N2O adsorbed on Si(111), with one CH3 on each top Si atom, coverage 0.87 per nm², reacted: CH3N2O (with CH3 from the surface, on Si) by ωB97M-V//r²SCAN+rVV10 (remark: not checked against measurements; other products may be lower) => energy of reactive adsorption from the gas phase, negative for exothermic adsorption -0.59 eV
SiCl2(ads) on clean Ru(0001), coverage 0.99 per nm², reacted: split into SiCl (on Ru) and Cl (on Ru), 1 Si-Cl bond opened by vdW-DF2 (remark: the same calculation in r2SCAN+rVV10 missed its lab check; other products may be lower) => energy of reactive adsorption from the gas phase, negative for exothermic adsorption -3.00 eV
atomic F adsorbed on α-cristobalite SiO2(101) with 4.9 OCH3 per nm², coverage 0.61 per nm², reacted: HF (with H from the surface, unbound) by r²SCAN+rVV10 (remark: not checked against measurements; other products may be lower) => energy of reactive adsorption from the gas phase, negative for exothermic adsorption -2.22 eV
RuO4 adsorbed on a freestanding MoS2 monolayer with one S vacancy per 16 top-layer S sites, coverage 0.72 per nm², reacted: split into RuO3 (unbound) and O (on Mo), 1 Ru-O bond opened by rev-vdW-DF2//r²SCAN+rVV10 (remark: not checked against measurements; other products may be lower) => energy of reactive adsorption from the gas phase, negative for exothermic adsorption -2.57 eV